Simulation summary

crystal & symmetry & case & functional & total magnetic moment difference (cell with one vacancy minus perfect cell) [μ_B] \\
\hline
Mg$_{3}$SrSiN$_{4}$ & I4$_{1}$/a & neutral nitrogen vacancy & r2SCAN & 1 \\
ThCu$_{2}$Na$_{2}$Te$_{4}$ & C2/m & neutral copper vacancy & r2SCAN & 0.00 \\